compound & case & method & remark & result \\
\hline
one Br atom on suspended h-BN monolayer with a four-atom hole around a removed N and its three neighbours, 6 rim dangling bonds each capped by one H & at the top of the permeation barrier & r2SCAN+rVV10 & - & guest harmonic frequency ω (highest mode, sheet held rigid) 180 cm⁻¹; 2nd highest harmonic vibrational frequency of the guest (sheet fixed) 162 cm⁻¹ \\
one N atom on freestanding graphene with a single-ring hole passivated by 6 H atoms, one on each rim atom & at its landing site & r2SCAN+rVV10 & - & guest harmonic frequency ω (highest mode, sheet held rigid) 975 cm⁻¹; 2nd highest harmonic vibrational frequency of the guest (sheet fixed) 718 cm⁻¹; harmonic vib. freq. of the guest (3rd highest, fixed host) 360 cm⁻¹ \\
one B atom on free-standing single-layer 1H-WSe2 with an opposite-face Se divacancy of minimal separation & at the top of the permeation barrier & r2SCAN+rVV10 & bonds of the sheet break open & guest harmonic frequency ω (highest mode, sheet held rigid) 835 cm⁻¹; 2nd highest harmonic vibrational frequency of the guest (sheet fixed) 701 cm⁻¹; frozen-sheet harmonic wavenumber, 3rd highest guest mode, signed (negative for imaginary) -302 cm⁻¹ \\
one S atom on freestanding graphene with a single-ring hole passivated by 6 F atoms, one on each rim atom & at its landing site & r2SCAN+rVV10 & - & guest harmonic frequency ω (highest mode, sheet held rigid) 404 cm⁻¹; 2nd highest harmonic vibrational frequency of the guest (sheet fixed) 239 cm⁻¹; harmonic vib. freq. of the guest (3rd highest, fixed host) 206 cm⁻¹ \\